a-InGaZnO (In:Ga:Zn = 5:1:6), O atom (bonded to 1 In, 1 Ga and 1 Zn; 2.76 Å from the defect) at an O vacancy holding two H (charge 0; as two H on metals; the missing O was bonded to 4 Zn; nearest metals Zn at 1.9 Å, Zn at 1.9 Å, Zn at 1.9 Å, Zn at 2.2 Å and Ga at 3.5 Å); r2SCAN meta-GGA (remark: not checked against measurements; a learned potential made the glass; with the core hole its sign may differ); O 1s XPS binding energy shift (initial-state approximation) referenced to the mean of all O sites in the defect-free film: -0.27 eV; O 1s BE shift (initial state only, same atom, defective minus pristine): -0.14 eV
low-density a-InGaZnO4 model with ρ = 4.75 g·cm⁻³, O atom (bonded to 1 In and 2 Zn; 3.38 Å from the defect) at an O vacancy (charge +2; the missing O was bonded to 1 In and 3 Zn; nearest metals Zn at 2.0 Å, Zn at 2.5 Å, In at 2.5 Å, Zn at 2.9 Å and Zn at 3.2 Å); r2SCAN meta-GGA (remark: not checked against measurements; a learned potential made the glass; without the cell's charged background, about 0.2 eV higher per unit of positive charge; with the core hole its sign may differ); O 1s XPS binding energy shift (initial-state approximation) referenced to the mean of all O sites in the defect-free film: -0.23 eV; O 1s BE shift (initial state only, same atom, defective minus pristine): 0.01 eV
a-InGaO (In:Ga = 1:5), O atom (bonded to 3 Ga; 2.01 Å from the defect) at an O vacancy with two H 4.0 and 5.8 Å away (charge +2; as one H on metal and a hydroxyl; the missing O was bonded to 3 Ga; the metals nearest to the vacant site are Ga at 2.1 Å, Ga at 2.2 Å, Ga at 2.6 Å, Ga at 2.8 Å and Ga at 3.0 Å); r2SCAN meta-GGA (remark: not checked against measurements; a learned potential made the glass; includes a lasting rearrangement of the glass; without the cell's charged background, about 0.2 eV higher per unit of positive charge; with the core hole its sign may differ); O 1s XPS binding energy shift (initial-state approximation) referenced to the mean of all O sites in the defect-free film: 0.96 eV; O 1s BE shift (initial state only, same atom, defective minus pristine): 0.65 eV
amorphous-phase Ga2O3, O atom (bonded to 3 Ga; 3.65 Å from the defect) at an O vacancy holding two H (charge 0; as two H on metals; the missing O was bonded to 3 Ga; nearest metals Ga at 1.9 Å, Ga at 2.2 Å, Ga at 2.6 Å, Ga at 2.7 Å and Ga at 2.9 Å); r2SCAN meta-GGA (remark: not checked against measurements; a learned potential made the glass; with the core hole its sign may differ); O 1s XPS binding energy shift (initial-state approximation) referenced to the mean of all O sites in the defect-free film: -0.15 eV; O 1s BE shift (initial state only, same atom, defective minus pristine): 0.22 eV